[PET-MAD-S 1.6 (machine-learned potential)] Ti2Pt in I4/mmm, (100) surface, 6.3 Å film: surface energy = 2.32 J/m2
[PBEsol] Ba2Se3 in P-1, (001) surface, 19.5 Å film: surface energy = 0.27 J/m2
[PET-OMat-S (machine-learned potential)] VAl12 (001) surface in #204, 7.5-Å-thick slab: surface energy = 1.14 J/m2
[HSE06] TaNbNi (110) surface in #69, 6.3-Å-thick slab (remark: doubtful: it includes the strain energy of another functional's geometry): surface energy = 2.80 J/m2
[TM] MoPd12 (001) surface in #204, 3.7-Å-thick slab (remark: doubtful: it includes the strain energy of another functional's geometry): surface energy = 2.26 J/m2
[PBEsol] Zr2Mo3Si4 (010) surface in #14, 10.1-Å-thick slab: surface energy = 2.52 J/m2
[OFR2] Na2ZrTeO6 (11-20) surface in #148, 5.5-Å-thick slab (remark: doubtful: it includes the strain energy of another functional's geometry): surface energy = 1.14 J/m2
[PET-OMat-S (machine-learned potential)] CaTi2Ga4 (100) surface in #139, 10.2-Å-thick slab: surface energy = 1.37 J/m2